Task: estimate the r2SCAN result for SrNi₅B₂ (#71).
Answer: states at the Fermi level per eV per atom of its element (Sr 4d) 0.16, states at the Fermi level per eV per atom of its element (Ni 3d) 0.41 and states at the Fermi level per eV per atom of its element (B 2p) 0.23

Q: What does r2SCAN give for In₈Sn₃Bi₂ (#12)?
A: The states at the Fermi level per eV per atom of its element (In 5s) is 0.13, the states at the Fermi level per eV per atom of its element (In 5p) is 0.29, the states at the Fermi level per eV per atom of its element (Sn 5s) is 0.079, the states at the Fermi level per eV per atom of its element (Sn 5p) is 0.46, the states at the Fermi level per eV per atom of its element (Bi 6s) is 0.044 and the states at the Fermi level per eV per atom of its element (Bi 6p) is 0.47.

Task: estimate the r2SCAN+rVV10 result for InSnBi₂ (#123).
Answer: states at the Fermi level per eV per atom of its element (In 5s) 0.14, states at the Fermi level per eV per atom of its element (In 5p) 0.22, states at the Fermi level per eV per atom of its element (Sn 5s) 0.080, states at the Fermi level per eV per atom of its element (Sn 5p) 0.45, states at the Fermi level per eV per atom of its element (Bi 6s) 0.028 and states at the Fermi level per eV per atom of its element (Bi 6p) 0.58

Q: What does r2SCAN give for V₄Cr₃Fe₂ (#164)?
A: The states at the Fermi level per eV per atom of its element (V 3d) is 0.78, the states at the Fermi level per eV per atom of its element (Cr 3d) is 0.47 and the states at the Fermi level per eV per atom of its element (Fe 3d) is 0.54.

Task: estimate the r2SCAN result for CaCu₂AgAl₂ (#65).
Answer: states at the Fermi level per eV per atom of its element (Ca 3d) 0.31, states at the Fermi level per eV per atom of its element (Cu 3d) 0.069, states at the Fermi level per eV per atom of its element (Ag 4d) 0.041 and states at the Fermi level per eV per atom of its element (Al 3p) 0.32

Q: What does r2SCAN give for Ti₂FeGa₃ (#194)?
A: The states at the Fermi level per eV per atom of its element (Ti 3d) is 1.25, the states at the Fermi level per eV per atom of its element (Fe 3d) is 0.83, the states at the Fermi level per eV per atom of its element (Ga 4s) is 0.015 and the states at the Fermi level per eV per atom of its element (Ga 4p) is 0.095.

Task: estimate the r2SCAN result for Ba₂Au₄Ga₃Si (#115).
Answer: states at the Fermi level per eV per atom of its element (Ba 5d) 0.67, states at the Fermi level per eV per atom of its element (Au 5d) 0.13, states at the Fermi level per eV per atom of its element (Ga 4s) 0.080, states at the Fermi level per eV per atom of its element (Ga 4p) 0.80 and states at the Fermi level per eV per atom of its element (Si 3p) 0.48

Task: estimate the r2SCAN+rVV10 result for La5PtTe4 (I4/mmm).
Answer: states at the Fermi level per eV per atom of its element (La 5d) 1.11, states at the Fermi level per eV per atom of its element (La 4f) 0.13, states at the Fermi level per eV per atom of its element (Pt 5d) 0.18, states at the Fermi level per eV per atom of its element (Te 5s) 0.002 and states at the Fermi level per eV per atom of its element (Te 5p) 0.056

Task: estimate the r2SCAN+U result for Mg₂FeIrO₆ (#146).
Answer: states at the Fermi level per eV per atom of its element (Fe 3d) 0.010, states at the Fermi level per eV per atom of its element (Ir 5d) 0.43 and states at the Fermi level per eV per atom of its element (O 2p) 0.056

Q: What does r2SCAN give for Ru₅ZnSi₄ (#123)?
A: The states at the Fermi level per eV per atom of its element (Ru 4d) is 0.44, the states at the Fermi level per eV per atom of its element (Zn 3d) is 0.028 and the states at the Fermi level per eV per atom of its element (Si 3p) is 0.093.

Q: What does r2SCAN+rVV10 give for Y₃MgIn₃Te₈ (#166)?
A: The states at the Fermi level per eV per atom of its element (Y 4d) is 0.46, the states at the Fermi level per eV per atom of its element (In 5s) is 0.74, the states at the Fermi level per eV per atom of its element (In 5p) is 0.031, the states at the Fermi level per eV per atom of its element (Te 5s) is 0.021 and the states at the Fermi level per eV per atom of its element (Te 5p) is 0.32.

Q: What does r2SCAN give for Hf4Fe4Ge7 (I4/mmm)?
A: The states at the Fermi level per eV per atom of its element (Hf 5d) is 0.61, the states at the Fermi level per eV per atom of its element (Fe 3d) is 0.72, the states at the Fermi level per eV per atom of its element (Ge 4s) is 0.015 and the states at the Fermi level per eV per atom of its element (Ge 4p) is 0.12.

Q: What does r2SCAN give for IrPdZnIn (F-43m)?
A: The states at the Fermi level per eV per atom of its element (Ir 5d) is 0.61, the states at the Fermi level per eV per atom of its element (Pd 4d) is 0.36, the states at the Fermi level per eV per atom of its element (Zn 3d) is 0.009, the states at the Fermi level per eV per atom of its element (In 5s) is 0.049 and the states at the Fermi level per eV per atom of its element (In 5p) is 0.32.

Q: What does r2SCAN give for AgZn₄Ga₃ (#12)?
A: The states at the Fermi level per eV per atom of its element (Ag 4d) is 0.063, the states at the Fermi level per eV per atom of its element (Zn 3d) is 0.009, the states at the Fermi level per eV per atom of its element (Ga 4s) is 0.090 and the states at the Fermi level per eV per atom of its element (Ga 4p) is 0.33.

Task: estimate the r2SCAN result for Ba₃Au₄Zn₂In₂ (#164).
Answer: states at the Fermi level per eV per atom of its element (Ba 5d) 0.78, states at the Fermi level per eV per atom of its element (Au 5d) 0.058, states at the Fermi level per eV per atom of its element (Zn 3d) 0.004, states at the Fermi level per eV per atom of its element (In 5s) 0.074 and states at the Fermi level per eV per atom of its element (In 5p) 0.59

Q: What does r2SCAN give for SrPd₃B (#221)?
A: The states at the Fermi level per eV per atom of its element (Sr 4d) is 0.27, the states at the Fermi level per eV per atom of its element (Pd 4d) is 0.50 and the states at the Fermi level per eV per atom of its element (B 2p) is 1.09.

Q: What does r2SCAN give for Ti₆VRu₅ (#71)?
A: The states at the Fermi level per eV per atom of its element (Ti 3d) is 0.43, the states at the Fermi level per eV per atom of its element (V 3d) is 0.65 and the states at the Fermi level per eV per atom of its element (Ru 4d) is 0.15.

Task: estimate the r2SCAN+rVV10 result for Nb₃WSe₈ (#8).
Answer: states at the Fermi level per eV per atom of its element (Nb 4d) 0.39, states at the Fermi level per eV per atom of its element (W 5d) 0.58 and states at the Fermi level per eV per atom of its element (Se 4p) 0.071

Q: What does r2SCAN give for NbAg₂Zn₃ (#123)?
A: The states at the Fermi level per eV per atom of its element (Nb 4d) is 1.06, the states at the Fermi level per eV per atom of its element (Ag 4d) is 0.038 and the states at the Fermi level per eV per atom of its element (Zn 3d) is 0.012.

Task: estimate the r2SCAN result for Ca2Rh2Sn3 (C2/m).
Answer: states at the Fermi level per eV per atom of its element (Ca 3d) 0.29, states at the Fermi level per eV per atom of its element (Rh 4d) 0.52, states at the Fermi level per eV per atom of its element (Sn 5s) 0.049 and states at the Fermi level per eV per atom of its element (Sn 5p) 0.36

Q: What does r2SCAN give for Ti5Nb2 (C2/c)?
A: The states at the Fermi level per eV per atom of its element (Ti 3d) is 0.95 and the states at the Fermi level per eV per atom of its element (Nb 4d) is 0.72.

Q: What does r2SCAN+rVV10 give for Ca₆CuN (#12)?
A: The states at the Fermi level per eV per atom of its element (Ca 3d) is 0.52, the states at the Fermi level per eV per atom of its element (Cu 3d) is 0.024 and the states at the Fermi level per eV per atom of its element (N 2p) is 0.16.

Task: estimate the r2SCAN result for LaAu₃Al₂ (#65).
Answer: states at the Fermi level per eV per atom of its element (La 5d) 0.83, states at the Fermi level per eV per atom of its element (La 4f) 0.095, states at the Fermi level per eV per atom of its element (Au 5d) 0.087 and states at the Fermi level per eV per atom of its element (Al 3p) 0.39

Task: estimate the r2SCAN result for Tb₄Mg₃Co₂ (#10).
Answer: states at the Fermi level per eV per atom of its element (Tb 5d) 0.89 and states at the Fermi level per eV per atom of its element (Co 3d) 0.41